Simulation summary

Calculations on the gas-phase reaction HfI4 + SiF(OH)(OSiH3)2 → Hf(OSiF(OSiH3)2)I3 + HI (second reactant: a molecular model of a silanol beside a fluoride; surface modeled: silica) with PBE0-D3(BJ)//ωB97X-D3(BJ) (remark: not checked against measurements; another of the model's groups binds in the highest saddle, which may lie too low) yield a 298 K activation enthalpy for the singlet channel measured from the separated-reactant asymptote of -6.0 kJ/mol.

With optB88-vdW//ωB97M-V, we obtain for the gas-phase reaction Si2H6 → SiH4 + SiH2 (remark: the same calculation in ωB97M-V missed its lab check on main-group barriers; the saddle lies below the separated products) an enthalpy of activation at 298 K for a single step of 165.2 kJ/mol.

Calculations on the gas-phase reaction Ir(MeCp)(chd) + H2O → Ir(OH)(chd) + MeCpH (chd: 1,3-cyclohexadiene) with ωB97M(2)//PBE0-D3(BJ) (remark: not checked against measurements; the saddle lies below the separated products; the barrier from the reactants' complex may be much higher) yield an apparent enthalpy barrier of the single step at 298 K, relative to infinitely separated reactants of 169.1 kJ/mol.

With r2SCAN-D4//ωB97X-D3(BJ), we obtain for the gas-phase oxidative addition IrCl(CO)3 + HCl → IrHCl2(CO)3 (remark: the same calculation in ωB97M-V missed its lab check on activation energies) a 298 K activation enthalpy for the singlet channel measured from the separated-reactant asymptote of 63.0 kJ/mol.

With ωB97M-V//PBE0-D3(BJ), we obtain for the gas-phase reaction In(nBu)Cl2 → InHCl2 + C4H8 (C4H8: 1-butene) (remark: not checked against measurements) a ΔH‡ (298 K), one step of 185.5 kJ/mol, a ΔG‡ (298 K, 1 bar), one step of 190 kJ/mol, a ΔG‡ (500 K, 1 bar), one step of 191 kJ/mol and a ΔG‡ (700 K, 1 bar), one step of 193 kJ/mol.

With r2SCAN-D4//PBE0-D3(BJ), we obtain for the gas-phase reaction Nb(NtBu)(NMe2)3 → Nb(NtBu)H(NMe2)2 + MeN=CH2 (remark: not checked against measurements; the saddle lies below the separated products) a ΔH‡ (298 K), one step of 176.5 kJ/mol.

Calculations on the gas-phase reaction HfCl4 + cyclo[CH2SiH2CH2SiH2] → Hf(CH2SiH2CH2SiH2Cl)Cl3 (second reactant: a molecular model of a carbosilane ring of two Si; surface modeled: a low-k organosilicate) with ωB97M-V//ωB97X-D3(BJ) (remark: not checked against measurements; another of the model's groups binds in the highest saddle, which may lie too low) yield a 298 K activation enthalpy for the singlet channel measured from the separated-reactant asymptote of 93.6 kJ/mol.

With ωB97M-V//PBE0-D3(BJ), we obtain for the gas-phase reaction Ga(tBu)3 + HF → Ga(tBu)2F + isobutane (remark: not checked against measurements; the barrier from the reactants' complex may be much higher) an apparent enthalpy barrier of the single step at 298 K, relative to infinitely separated reactants of 7.3 kJ/mol, an activation Gibbs energy ΔG‡ at 298 K and 1 bar for a single step, with separated reactants as the zero of energy of 50 kJ/mol, an activation Gibbs energy ΔG‡ at 500 K and 1 bar for a single step, with separated reactants as the zero of energy of 79 kJ/mol and an activation Gibbs energy ΔG‡ at 700 K and 1 bar for a single step, with separated reactants as the zero of energy of 108 kJ/mol.

With r2SCAN-D4//PBE0-D3(BJ), we obtain for the gas-phase reaction RuCpEt(CO)2 + H2O → RuEt(OH)(CO)2 + CpH (remark: not checked against measurements; the saddle lies below the separated products; the barrier from the reactants' complex may be much higher) an apparent enthalpy barrier of the single step at 298 K, relative to infinitely separated reactants of 104.6 kJ/mol.

With PBE0-D3(BJ)//ωB97X-D3(BJ), we obtain for the gas-phase insertion Si(CH3)3(N(CH3)2) + SiH2 → CH3N(CH3)Si(CH3)2SiH2CH3 (remark: the same calculation in ωB97M-V missed its lab check on activation energies) a 298 K activation enthalpy for the singlet channel measured from the separated-reactant asymptote of -0.7 kJ/mol.

With r2SCAN-D4//PBE0-D3(BJ), we obtain for the gas-phase reaction BiH2(SMe) → BiH + MeSH (remark: not checked against measurements; the products need a change of spin) a ΔH‡ (298 K), one step of 106.6 kJ/mol.

Calculations on the formation of SiH3 and HI from SiH3I and a free H atom via gas-phase abstraction with PW6B95-D3(BJ)//ωB97X-D3(BJ) (remark: the same calculation in ωB97M-V missed its lab check on activation energies; the saddle lies below the separated products) yield an enthalpic barrier at 298 K from infinitely separated reactants along the doublet reaction path of 13.6 kJ/mol.